At the r2SCAN meta-GGA level, vacancy-mediated Mg diffusion in trigonal ditantalum nitride (Ta<sub>2</sub>N) (space group P-31m, No. 162) (on Ta's site, paired with a vacancy of Ta) (remark: not checked against measurements; activation energies built on it missed their lab check) shows a migration barrier (within the (001) plane) of 3.81 eV, a upper bound on the migration barrier (in all three dimensions) of 4.34 eV and a top of the highest hop in which the guest moves (above the lowest guest-vacancy pair) of 1.76 eV.
At the HISS level, Au<sub>Zr</sub> in baddeleyite (zirconium dioxide) (net spin 1 μB at charge -2 and 0 μB at charge -3, in a metastable form at charge -2) (remark: it has rearranged away from the named sites) shows a mass-weighted displacement ΔQ between the charge states (-2/-3) of 16.24 amu^½ Å and a largest displacement of an atom between the charge states (-2/-3) of 1.09 Å.
At the rev-vdW-DF2 level, the reaction Ru(Me-amd)2(CO)2* → Ru(Me-amd)(CO)2* + Me-amd* on Ru(10-15) precovered with 10.6 B per nm² (1.69 nm² cell, Me-amd: N,N'-dimethylacetamidinate) (remark: this method missed its lab check on clean surfaces' barriers; the surface itself rearranges; the search may have missed a lower arrangement of the layer; only an estimate, as no saddle converged; it binds differently on the clean surface) shows an energy of the transition state less that on the clean surface, both relative to the gas of 2.39 eV.
According to r²SCAN with spin–orbit coupling, C14 YOs<sub>2</sub> (remark: not checked against measurements; the lattice has imaginary phonons at 295 K in one or more functionals) has a squared Drude plasma energy (along a) of 8.61 eV² and a squared Drude plasma energy (along c) of 15.9 eV².
According to r2SCAN meta-GGA, substitutional zinc on an tungsten site in a-W<sub>36</sub>Si<sub>14</sub>N<sub>50</sub> (mean over sites) (remark: a learned potential made the glass) has a Bader charge of Zn of 0.72 e, a Bader volume of Zn of 11.6 Å³, a magnetic moment of Zn of 0 μB and a distance from Zn to its nearest atom of 2.03 Å.
At the r2SCAN meta-GGA level, B migration by the interstitial mechanism in WC (space group P-6m2) (on the way B takes a site of C and pushes that atom out, at the highest saddle for diffusion within the (001) plane, B next to 1 C, host C displaced off the lattice sites) shows a Bader charge of B of -0.05 e and a Bader volume of B of 6.5 Å³.
At the DD-RSH-CAM level, Bi<sub>Ga</sub> in gallium antimonide (GaSb) shows a distance from the Bi atom to its nearest neighbour, Sb (charge +2) of 2.86 Å, a displacement of the Bi atom from the lattice site (charge +2) of 0.14 Å, a distance from the Bi atom to its nearest neighbour, Sb (charge +1) of 2.89 Å, a displacement of the Bi atom from the lattice site (charge +1) of 0.05 Å, a distance from the Bi atom to its nearest neighbour, Sb (charge 0) of 2.95 Å and a displacement of the Bi atom from the lattice site (charge 0) of 0.67 Å.
According to harmonic transition-state theory on r²SCAN+rVV10//rev-vdW-DF2, the reaction Ru(Me-amd)2(CO)2* → Ru(CH3NC(CH3)NCH2)(Me-amd)(CO)2* + H* on Al-terminated RuAl(100) precovered with 22.3 Ru per nm² (1.61 nm² cell, Me-amd: N,N'-dimethylacetamidinate) (remark: the same calculation in rev-vdW-DF2 missed its lab check on clean surfaces' barriers; may include the slab's own magnetism; an adsorbed state may be short-lived; the search may have missed a lower arrangement of the layer; may be too fast, as any rise to the separated fragments isn't counted) has a log10 of the forward rate constant in s⁻¹ (200 °C) of 9.1, a log10 of the forward rate constant in s⁻¹ (300 °C) of 9.8 and a log10 of the forward rate constant in s⁻¹ (400 °C) of 10.4.
According to B2GP-PLYP-D3(BJ)//ωB97X-D3(BJ), the gas-phase dissociative ionization e⁻ + HfCl2(NMe2) → HfCl2 + NMe2⁺ (rearranged) + 2 e⁻ (remark: not checked against measurements; spin-contaminated) has a thermochemical threshold energy at 0 K of 9.95 eV.
According to RPBE, a Si dangling bond (backed by two Si and one Ge, a model of the Pb1 centre) near the interface of SiO2 on Si0.5Ge0.5(001) strained to Si (1.0 Å into the Si0.5Ge0.5 from interface 1, total charge 0, reaction: Si-H → H in one of that atom's back bonds) (remark: one path at one site in one model; the same calculation in HSE06 missed its lab check) has a forward barrier of 1.77 eV.
According to HSE06 hybrid DFT, nitrogen substituting for oxygen in amorphous indium gallium zinc oxide (In:Ga:Zn = 1:1:4) (remark: a learned potential made the glass; not checked against measurements, and a related check on crystals missed; a single hole may be bound too weakly) has a standard deviation over sites of the transition level (+1/0) of 0.43 eV and a standard deviation over sites of the transition level above valence band (+1/0) of 0.41 eV.
According to collision-limit rate theory on ωB97M-V//ωB97X-D3(BJ), the vapor-phase conversion of ZrF<sub>4</sub> to Zr((CH<sub>3</sub>)<sub>3</sub>CNH)F<sub>3</sub> by protonolysis with (CH<sub>3</sub>)<sub>3</sub>CNH<sub>2</sub> (byproduct HF) (remark: this method missed its lab check on rates; no saddle was found, and the real rate may be far lower) has a log10 of an upper bound on the reaction probability per collision (100 °C, high-pressure limit) of -14.3, a log10 of an upper bound on the reaction probability per collision (200 °C, high-pressure limit) of -11.5, a log10 of an upper bound on the reaction probability per collision (300 °C, high-pressure limit) of -9.7 and a log10 of an upper bound on the reaction probability per collision (400 °C, high-pressure limit) of -8.4.
At the PBE0-D3(BJ)/SMD//B3LYP-D4 with no outer waters level, the aqueous conversion of [Cr(C2H8N2)2(H2O)2]³⁺ (octahedral, quartet, ligand bound by 4 amine N) to [Cr(C2H8N2)(C2H9N2)(OH)(H2O)2]³⁺ (octahedral, quartet, ligand bound by 3 amine N, protonated at amine N) (balanced by liquid water; ligand, in any protonation state: ethylenediamine) (remark: not checked against measurements) shows a standard Gibbs energy change at 25 °C of 13.4 kJ/mol.
According to RPBE ΔSCF on r²SCAN+rVV10 geometries, a surface Ti atom (bonded to H and 5 N, and to Si of the adsorbate; 0.1 Å below the adsorbate-free surface's top heavy atom) beside the adsorbed product of the step SiH4 → SiH3* + H* on clean (100)-oriented TiN surface (coverage 0.86 per nm²) (remark: its lab check passed, but had no case like this; the program warned about the relaxation's electronic state; its calibration, in a metal, may not carry over; the product may have lower forms) has a core-level Ti 2p3/2 binding energy (from the Fermi level, calibrated to one measured line) of 454.87 eV.
At the ωB97M-V/C-PCM//B3LYP-D4 level, the oxidative attack of aqueous H<sub>2</sub>O<sub>2</sub>, together with NH<sub>3</sub>, on the Ge–Si bond of the SiGe model cluster Ge(SiH<sub>3</sub>)<sub>3</sub>-SiH<sub>3</sub> (3 further explicit waters, etchant at 1 mol/L, its parts already together, multistep oxidation) (remark: this method missed its lab check; ωB97M-V's barriers for Ge and SiGe are far above those from measured etch rates) shows a Gibbs energy barrier at 25 °C (largest rise from the reactants or any minimum reached first) of 70.2 kJ/mol and a log10 of the Eyring rate per bond in s⁻¹ (25 °C, 1 mol/L of preassociated etchant) of 0.5.
According to r²SCAN+rVV10, a free-standing (101)-oriented anatase TiO<sub>2</sub> film (I41/amd, 6 cation layers thick) (2×1 cell, bare, doped with 2 Y for Ti and 1 O vacancy per 39 Å² cell, dopants in the middle layers) (remark: not checked against measurements) has a solution energy (taking up bixbyite Y2O3 and giving off rutile TiO2) of 1.042 eV per Y and a magnitude of the change on doping in the vacuum-level step of 0.18 eV.